Relaxed structures from a DFT study of Mo on Zn's site in MgZnO2 (Pmc21)

They can include metastable forms and reference structures, such as a clean host or a free molecule. Learned potentials proposed many of the starting structures, and made any amorphous part.

A periodic cell (Mg16MoO32Zn15, net moment 2 μB), relaxed in HSE06 with forces of up to 0.12 eV/Å left:
64
Lattice="-6.5291 5.614 5.1527 -6.5291 5.614 -5.1527 -6.5291 -5.614 5.1527" pbc="T T T"
Mg -6.543 4.572 -2.618
Mg -9.796 4.651 -2.564
O -8.166 3.755 -1.987
O -4.898 3.769 -1.984
O -9.797 6.521 -1.968
Mg -13.052 0.95 0.04
Mg -9.803 0.951 0.039
Mg -6.535 0.976 -0.011
Mg -3.263 0.976 -0.011
Zn -11.427 3.747 0.033
Zn -8.174 3.744 -0.006
Zn -4.898 3.753 0.014
Mg -13.041 6.577 0.001
Mg -9.814 6.577 0.001
Zn -11.427 9.353 -0.019
O -8.172 1.864 0.586
O -4.899 1.865 0.579
O -13.06 4.707 0.599
O -9.795 4.707 0.599
O -6.543 4.681 0.62
O -11.427 7.486 0.594
O -13.057 10.303 0.593
O -11.428 1.853 0.813
Mg -9.782 -1.043 2.534
Zn -14.798 1.908 2.533
Zn -8.057 1.908 2.533
Mg -13.116 4.725 2.544
Mg -9.74 4.725 2.544
Mg -6.529 -0.964 2.589
Zn -4.899 1.852 2.56
Mg -16.338 4.657 2.598
Mg -6.517 4.657 2.598
Zn -14.715 7.485 2.582
Zn -11.428 7.49 2.576
Mo -11.427 1.855 2.909
O -13.066 0.894 3.125
O -9.788 0.892 3.125
O -11.428 3.76 3.083
O -8.16 -1.86 3.165
O -4.898 -1.867 3.193
O -6.53 0.907 3.185
O -14.678 3.747 3.16
O -8.177 3.747 3.16
O -4.899 3.721 3.157
O -16.334 6.526 3.211
O -13.06 6.552 3.179
O -9.796 6.553 3.178
Zn -8.151 -1.87 5.146
O -11.427 1.859 5.069
Mg -13.124 0.91 5.204
Mg -9.73 0.909 5.204
Zn -14.684 3.748 5.152
Zn -8.17 3.748 5.152
Zn -11.427 3.817 5.276
O -8.155 -3.75 5.739
O -14.708 1.865 5.733
O -8.147 1.865 5.733
O -16.326 4.69 5.745
O -9.782 -0.933 5.773
O -13.069 4.725 5.759
O -9.786 4.725 5.76
Zn -14.67 1.87 7.735
Zn -11.428 1.87 7.781
O -13.051 0.912 8.365

A periodic cell (Mg16MoO32Zn15, charge +4), relaxed in DD-RSH-CAM with forces of up to 0.43 eV/Å left:
64
Lattice="-6.5291 5.614 5.1527 -6.5291 5.614 -5.1527 -6.5291 -5.614 5.1527" pbc="T T T"
Mg -6.53 4.488 -2.614
Mg -9.752 4.691 -2.571
O -8.17 3.754 -1.969
O -4.896 3.751 -1.948
O -9.791 6.525 -1.927
Zn -11.425 4.1 -0.075
Mg -9.676 0.86 0.046
Mg -6.501 0.955 -0.004
Mg -3.29 0.955 -0.003
Zn -8.137 3.748 -0.002
Zn -4.896 3.719 0.048
Mg -13.073 6.617 0.034
Mg -9.776 6.617 0.034
Zn -11.425 9.325 -0.007
O -4.896 1.845 0.624
O -8.145 1.86 0.603
O -13.078 4.714 0.603
O -9.771 4.714 0.603
O -6.522 4.702 0.637
O -11.425 7.464 0.619
O -13.064 10.272 0.621
O -11.425 1.703 1.026
Mg -9.791 -1.125 2.538
Zn -14.922 1.985 2.511
Zn -7.928 1.985 2.511
Mg -13.168 4.743 2.533
Mg -9.681 4.744 2.533
Mg -6.568 -0.922 2.581
Zn -4.896 1.86 2.602
Mg -16.352 4.669 2.608
Mg -6.497 4.669 2.609
Zn -14.689 7.493 2.61
Zn -11.425 7.47 2.596
Mo -11.428 1.836 2.811
O -11.424 3.599 2.955
O -4.896 -1.839 3.149
O -12.939 0.947 3.09
O -9.913 0.949 3.091
O -8.151 -1.859 3.184
O -6.53 0.911 3.226
O -4.896 3.742 3.178
O -14.691 3.766 3.176
O -8.159 3.766 3.176
O -16.345 6.549 3.241
O -13.062 6.535 3.193
O -9.787 6.535 3.193
O -11.424 1.881 4.948
Mg -6.645 -4.754 5.199
Zn -8.183 -1.866 5.151
Mg -13.107 0.907 5.233
Mg -9.742 0.907 5.233
Zn -14.679 3.728 5.164
Zn -8.171 3.729 5.165
Zn -11.425 3.798 5.377
O -8.176 -3.754 5.756
O -9.798 -0.913 5.789
O -14.656 1.863 5.772
O -8.194 1.863 5.771
O -16.315 4.658 5.773
O -13.052 4.688 5.76
O -9.798 4.688 5.76
Zn -14.69 1.88 7.763
Zn -11.425 1.89 8.123
O -13.033 0.935 8.394

A periodic cell (Mg16MoO32Zn15, charge +3, net moment 1 μB), relaxed in DD-RSH-CAM with forces of up to 0.23 eV/Å left:
64
Lattice="-6.5291 5.614 5.1527 -6.5291 5.614 -5.1527 -6.5291 -5.614 5.1527" pbc="T T T"
Mg -6.525 4.548 -2.628
Mg -9.766 4.683 -2.549
O -8.158 3.758 -1.988
O -4.898 3.754 -1.973
O -9.792 6.534 -1.954
Mg -6.516 0.948 -0.01
Mg -3.281 0.948 -0.009
Zn -8.138 3.742 -0.014
Zn -4.899 3.727 0.022
Zn -11.428 3.86 0.019
Mg -13.057 6.589 0.008
Mg -9.798 6.589 0.008
Zn -11.428 9.332 -0.022
Mg -13.11 0.907 0.073
Mg -9.745 0.907 0.073
O -4.899 1.846 0.594
O -8.148 1.859 0.585
O -13.075 4.696 0.577
O -9.78 4.696 0.577
O -6.525 4.706 0.625
O -11.427 7.468 0.602
O -13.064 10.28 0.594
O -11.427 1.824 0.874
Mg -9.802 -1.066 2.523
Zn -14.846 1.941 2.515
Zn -8.007 1.943 2.515
Mg -13.166 4.752 2.507
Mg -9.69 4.753 2.507
Mg -6.56 -0.931 2.604
Zn -4.898 1.866 2.574
Mg -16.342 4.665 2.6
Mg -6.513 4.666 2.6
Zn -14.694 7.496 2.59
Zn -11.428 7.479 2.582
Mo -11.427 1.918 2.835
O -11.428 3.687 2.937
O -12.977 0.93 3.061
O -9.879 0.929 3.06
O -8.169 -1.856 3.164
O -4.898 -1.865 3.16
O -6.534 0.92 3.198
O -4.899 3.746 3.156
O -14.679 3.758 3.16
O -8.177 3.758 3.16
O -16.338 6.543 3.234
O -13.068 6.54 3.181
O -9.787 6.54 3.181
O -11.427 1.886 4.958
Zn -8.188 -1.873 5.139
Mg -13.126 0.897 5.145
Mg -9.73 0.896 5.146
Zn -14.69 3.731 5.153
Zn -8.165 3.731 5.153
Zn -11.428 3.8 5.381
O -8.178 -3.755 5.738
O -14.669 1.851 5.745
O -8.186 1.851 5.745
O -16.321 4.665 5.745
O -9.801 -0.909 5.777
O -13.058 4.683 5.771
O -9.798 4.683 5.771
Zn -14.69 1.882 7.743
Zn -11.427 1.864 8.1
O -13.047 0.929 8.387

A periodic cell (Mg16MoO32Zn15, charge +2, net moment 2 μB), relaxed in DD-RSH-CAM with forces of up to 0.14 eV/Å left:
64
Lattice="-6.5291 5.614 5.1527 -6.5291 5.614 -5.1527 -6.5291 -5.614 5.1527" pbc="T T T"
Mg -6.543 4.581 -2.622
Mg -9.79 4.667 -2.564
O -8.167 3.759 -1.991
O -4.898 3.778 -1.99
O -9.795 6.528 -1.966
Mg -9.795 0.943 0.001
Mg -6.532 0.959 -0.003
Mg -3.265 0.96 -0.003
Zn -8.163 3.739 -0.008
Zn -4.899 3.737 0.01
Zn -11.428 3.767 -0.004
Mg -13.044 6.575 0.002
Mg -9.811 6.575 0.002
Zn -11.428 9.343 -0.012
O -8.179 1.853 0.579
O -4.899 1.852 0.584
O -13.053 4.691 0.587
O -9.802 4.691 0.587
O -6.539 4.681 0.621
O -11.428 7.476 0.6
O -13.058 10.315 0.586
O -11.427 1.852 0.837
Mg -9.782 -1.034 2.531
Zn -14.8 1.913 2.529
Zn -8.055 1.912 2.529
Mg -13.117 4.726 2.534
Mg -9.738 4.726 2.534
Mg -6.536 -0.948 2.588
Zn -4.899 1.866 2.567
Mg -16.336 4.657 2.593
Mg -6.519 4.656 2.593
Zn -14.69 7.492 2.585
Zn -11.427 7.491 2.584
Mo -11.428 1.861 2.863
O -4.898 -1.895 3.142
O -11.428 3.747 3.113
O -8.159 -1.855 3.161
O -13.043 0.912 3.161
O -9.812 0.912 3.162
O -6.531 0.913 3.187
O -4.899 3.744 3.161
O -14.677 3.754 3.155
O -8.178 3.754 3.155
O -13.062 6.542 3.185
O -9.792 6.542 3.185
O -16.357 6.55 3.16
Zn -8.163 -1.874 5.145
Mg -6.53 -4.67 5.154
Mg -13.129 0.902 5.212
Mg -9.726 0.903 5.212
Zn -14.691 3.743 5.15
Zn -8.164 3.743 5.15
Zn -11.428 3.836 5.244
O -11.428 1.86 5.38
O -8.147 -3.761 5.731
O -14.703 1.859 5.743
O -8.152 1.86 5.743
O -16.326 4.701 5.739
O -9.787 -0.933 5.774
O -13.065 4.702 5.764
O -9.79 4.702 5.764
Zn -14.694 1.878 7.738
Zn -11.428 1.866 7.691
O -13.027 0.936 8.313

A periodic cell (Mg16MoO32Zn15), relaxed in DD-RSH-CAM with forces of up to 0.13 eV/Å left:
64
Lattice="-6.5291 5.614 5.1527 -6.5291 5.614 -5.1527 -6.5291 -5.614 5.1527" pbc="T T T"
Mg -6.555 4.602 -2.615
Mg -9.797 4.66 -2.565
O -8.178 3.732 -1.996
O -4.897 3.758 -2.003
O -9.814 6.528 -1.974
Mg -13.036 0.943 0.026
Mg -9.814 0.941 0.027
Mg -6.529 0.943 -0.021
Mg -3.265 0.943 -0.019
Zn -11.426 3.694 0.017
Zn -8.166 3.732 -0.008
Zn -4.896 3.748 -0.006
Mg -9.801 6.56 -0.009
Zn -11.425 9.347 -0.011
O -11.424 1.839 0.629
O -8.155 1.847 0.561
O -4.897 1.852 0.562
O -13.054 4.691 0.584
O -9.797 4.69 0.585
O -6.535 4.672 0.616
O -11.425 7.466 0.588
O -13.067 10.282 0.578
Mg -9.766 -1.015 2.537
Zn -14.741 1.864 2.539
Zn -8.109 1.864 2.539
Mg -13.074 4.698 2.545
Mg -9.777 4.698 2.546
Mg -6.524 -0.953 2.589
Zn -4.896 1.862 2.555
Mg -16.327 4.656 2.583
Mg -6.525 4.655 2.583
Zn -14.716 7.47 2.574
Zn -11.425 7.478 2.574
Mo -11.426 1.847 2.938
O -4.896 -1.883 3.146
O -14.678 3.748 3.142
O -8.173 3.748 3.144
O -8.143 -1.883 3.159
O -13.201 0.823 3.183
O -9.65 0.82 3.176
O -6.507 0.915 3.179
O -4.897 3.741 3.154
O -11.425 3.883 3.2
O -16.34 6.521 3.18
O -13.07 6.546 3.166
O -9.781 6.545 3.167
Zn -8.156 -1.882 5.146
Mg -13.087 0.909 5.144
Mg -9.765 0.909 5.136
Mg -6.52 0.947 5.144
Zn -14.674 3.726 5.137
Zn -8.177 3.726 5.138
Zn -11.426 3.798 5.193
O -11.426 1.854 5.628
O -8.167 -3.769 5.714
O -14.693 1.845 5.737
O -8.159 1.844 5.735
O -16.313 4.666 5.731
O -9.787 -0.941 5.767
O -13.074 4.704 5.774
O -9.777 4.704 5.774
Zn -14.665 1.856 7.728
Zn -11.425 1.856 7.699
O -13.04 0.907 8.332

A periodic cell (Mg16MoO32Zn15, net moment 4 μB), relaxed in DD-RSH-CAM with forces of up to 0.10 eV/Å left:
64
Lattice="-6.5291 5.614 5.1527 -6.5291 5.614 -5.1527 -6.5291 -5.614 5.1527" pbc="T T T"
Mg -6.527 4.596 -2.596
O -8.174 3.74 -1.998
O -4.896 3.718 -1.999
O -9.785 6.531 -1.99
Mg -9.798 0.92 -0.015
Mg -6.537 0.943 -0.004
Mg -3.256 0.943 -0.004
Zn -11.425 3.747 -0.021
Zn -8.169 3.719 -0.007
Zn -4.896 3.716 -0.009
Mg -9.789 6.565 -0.028
Zn -11.425 9.34 -0.004
O -11.426 1.855 0.428
O -8.175 1.834 0.588
O -4.896 1.83 0.576
O -6.53 4.643 0.618
O -13.068 4.707 0.578
O -9.782 4.707 0.578
O -11.425 7.45 0.573
O -13.064 10.274 0.592
Mg -13.123 4.759 2.53
Mg -9.728 4.758 2.531
Mg -9.795 -1.017 2.556
Mg -6.533 -0.951 2.569
Mg -3.26 -0.951 2.569
Zn -14.669 1.834 2.569
Zn -8.183 1.835 2.569
Zn -4.897 1.848 2.561
Mg -16.324 4.622 2.579
Mg -6.527 4.622 2.579
Zn -14.718 7.485 2.563
Zn -11.425 7.458 2.566
Mo -11.426 2.059 2.839
O -4.896 -1.842 3.133
O -14.666 3.729 3.146
O -8.184 3.729 3.146
O -11.426 4.033 3.145
O -8.148 -1.873 3.154
O -13.058 0.807 3.211
O -9.793 0.807 3.212
O -6.538 0.917 3.163
O -4.896 3.724 3.162
O -16.304 6.486 3.166
O -13.083 6.577 3.182
O -9.768 6.577 3.182
Mg -6.525 -4.695 5.137
Zn -8.153 -1.895 5.145
Mg -6.533 0.951 5.125
Zn -14.676 3.727 5.14
Zn -8.175 3.727 5.14
Mg -13.053 0.9 5.203
Mg -9.798 0.9 5.203
Zn -11.425 3.734 5.21
O -8.148 -3.78 5.741
O -14.683 1.841 5.722
O -8.168 1.842 5.723
O -16.315 4.661 5.744
O -9.792 -0.971 5.771
O -11.425 1.828 5.812
O -13.061 4.69 5.754
O -9.79 4.689 5.754
Zn -14.663 1.871 7.715
Zn -11.425 1.85 7.812
O -13.076 0.872 8.318

A periodic cell (Mg16MoO32Zn15, charge +1, net moment 3 μB), relaxed in DD-RSH-CAM with forces of up to 0.23 eV/Å left:
64
Lattice="-6.5291 5.614 5.1527 -6.5291 5.614 -5.1527 -6.5291 -5.614 5.1527" pbc="T T T"
Mg -6.542 4.581 -2.622
Mg -9.791 4.665 -2.564
O -8.164 3.76 -1.993
O -4.898 3.772 -1.993
O -9.796 6.528 -1.966
Mg -13.054 0.945 0.012
Mg -9.801 0.945 0.012
Mg -6.534 0.963 -0.006
Mg -3.263 0.963 -0.006
Zn -8.169 3.741 -0.008
Zn -4.898 3.743 0.009
Zn -11.427 3.755 0.007
Mg -13.042 6.573 0
Mg -9.813 6.573 0
Zn -11.428 9.348 -0.015
O -8.177 1.856 0.578
O -4.899 1.856 0.578
O -13.056 4.698 0.591
O -9.8 4.698 0.592
O -6.54 4.681 0.621
O -11.428 7.479 0.594
O -13.058 10.311 0.59
O -11.427 1.85 0.844
Mg -9.784 -1.033 2.531
Zn -14.795 1.909 2.53
Zn -8.06 1.909 2.53
Mg -13.117 4.725 2.535
Mg -9.738 4.725 2.535
Mg -6.535 -0.949 2.589
Zn -4.899 1.862 2.562
Mg -16.337 4.659 2.593
Mg -6.519 4.659 2.593
Zn -14.697 7.488 2.585
Zn -11.428 7.486 2.578
Mo -11.427 1.86 2.897
O -4.898 -1.884 3.149
O -11.428 3.749 3.108
O -8.162 -1.854 3.159
O -13.046 0.907 3.158
O -9.808 0.906 3.158
O -6.53 0.914 3.186
O -4.899 3.738 3.157
O -14.679 3.752 3.155
O -8.177 3.752 3.155
O -16.35 6.543 3.173
O -13.061 6.542 3.185
O -9.795 6.542 3.185
Zn -8.157 -1.873 5.144
Mg -13.131 0.901 5.211
Mg -9.724 0.901 5.211
Zn -14.688 3.746 5.151
Zn -8.167 3.746 5.151
Zn -11.428 3.84 5.249
O -11.427 1.86 5.31
O -8.149 -3.758 5.731
O -14.706 1.86 5.737
O -8.149 1.86 5.737
O -16.326 4.697 5.742
O -9.785 -0.934 5.774
O -13.068 4.713 5.765
O -9.787 4.713 5.765
Zn -14.688 1.874 7.737
Zn -11.428 1.868 7.705
O -13.035 0.928 8.325

A periodic cell (Mg16MoO32Zn15, net moment 2 μB), relaxed in DD-RSH-CAM with forces of up to 0.38 eV/Å left:
64
Lattice="-6.5291 5.614 5.1527 -6.5291 5.614 -5.1527 -6.5291 -5.614 5.1527" pbc="T T T"
Mg -6.546 4.572 -2.608
Mg -9.803 4.656 -2.566
O -8.173 3.758 -1.988
O -4.898 3.772 -1.979
O -9.798 6.522 -1.963
Mg -6.53 0.969 -0.014
Mg -3.267 0.969 -0.014
Zn -8.174 3.745 -0.004
Zn -4.898 3.754 0.023
Mg -13.047 6.564 0.002
Mg -9.808 6.564 0.002
Zn -11.428 9.351 -0.017
Mg -13.069 0.93 0.069
Mg -9.787 0.93 0.068
Zn -11.427 3.765 0.057
O -8.158 1.863 0.591
O -4.898 1.863 0.581
O -13.07 4.708 0.619
O -9.785 4.708 0.619
O -6.543 4.693 0.614
O -11.427 7.473 0.587
O -13.058 10.285 0.612
O -11.428 1.847 0.763
Mg -9.78 -1.043 2.544
Zn -14.804 1.913 2.539
Zn -8.052 1.913 2.539
Mg -6.523 -0.959 2.586
Zn -4.899 1.852 2.569
Mg -16.342 4.68 2.594
Mg -13.119 4.734 2.555
Mg -9.736 4.734 2.556
Mg -6.513 4.68 2.594
Zn -14.733 7.482 2.582
Zn -11.428 7.492 2.573
Mo -11.428 1.856 2.864
O -11.428 3.757 3.044
O -13.068 0.899 3.079
O -9.787 0.899 3.079
O -8.154 -1.857 3.164
O -4.899 -1.833 3.237
O -6.529 0.908 3.19
O -4.899 3.732 3.153
O -14.686 3.757 3.16
O -8.169 3.757 3.16
O -13.061 6.56 3.178
O -9.795 6.56 3.178
O -16.313 6.515 3.268
O -11.427 1.852 4.911
Zn -8.151 -1.869 5.148
Mg -13.106 0.915 5.173
Mg -9.749 0.915 5.173
Zn -14.684 3.745 5.157
Zn -8.171 3.746 5.157
Zn -11.427 3.778 5.276
O -8.168 -3.75 5.744
O -14.7 1.854 5.724
O -8.155 1.854 5.724
O -9.783 -0.922 5.766
O -16.325 4.671 5.764
O -13.063 4.723 5.755
O -9.792 4.723 5.755
Zn -14.652 1.867 7.735
Zn -11.428 1.874 7.866
O -13.072 0.901 8.421

A periodic cell (Mg16MoO32Zn15, charge +4), relaxed in r2SCAN with forces of up to 0.34 eV/Å left:
64
Lattice="-6.5291 5.614 5.1527 -6.5291 5.614 -5.1527 -6.5291 -5.614 5.1527" pbc="T T T"
Mg -6.538 4.491 -2.607
Mg -9.753 4.68 -2.578
O -8.179 3.742 -1.963
O -4.896 3.759 -1.937
O -9.794 6.513 -1.923
Zn -11.425 4.067 -0.083
Mg -9.709 0.889 0.03
Mg -6.508 0.971 -0.001
Mg -3.284 0.971 -0.001
Zn -8.145 3.743 0.001
Mg -13.067 6.616 0.04
Mg -9.783 6.615 0.04
Zn -11.425 9.331 -0.002
Zn -4.896 3.722 0.053
O -8.159 1.861 0.609
O -4.896 1.851 0.632
O -13.07 4.703 0.604
O -9.78 4.702 0.604
O -6.529 4.694 0.634
O -11.425 7.473 0.627
O -13.057 10.289 0.617
O -11.425 1.721 0.991
Mg -9.784 -1.122 2.546
Zn -14.922 1.976 2.518
Zn -7.928 1.976 2.518
Mg -13.146 4.733 2.546
Mg -9.702 4.734 2.546
Mg -6.568 -0.933 2.575
Zn -4.896 1.857 2.605
Mg -16.345 4.651 2.607
Mg -6.504 4.651 2.606
Zn -14.683 7.488 2.603
Zn -11.425 7.483 2.599
Mo -11.428 1.838 2.825
O -11.423 3.638 2.972
O -4.896 -1.845 3.131
O -12.969 0.929 3.099
O -9.883 0.931 3.098
O -8.142 -1.871 3.189
O -6.526 0.9 3.229
O -4.895 3.734 3.184
O -14.681 3.756 3.181
O -8.168 3.757 3.181
O -16.344 6.542 3.212
O -13.059 6.541 3.193
O -9.79 6.542 3.193
O -11.424 1.888 4.982
Mg -6.612 -4.725 5.183
Zn -8.176 -1.871 5.153
Mg -13.112 0.912 5.238
Mg -9.737 0.911 5.237
Zn -14.691 3.738 5.163
Zn -8.16 3.738 5.164
Zn -11.426 3.808 5.381
O -13.058 4.696 5.749
O -9.793 4.695 5.749
O -8.162 -3.753 5.762
O -9.792 -0.92 5.787
O -14.667 1.874 5.77
O -8.184 1.874 5.77
O -16.322 4.675 5.77
Zn -14.695 1.875 7.756
Zn -11.424 1.886 8.077
O -13.034 0.928 8.364
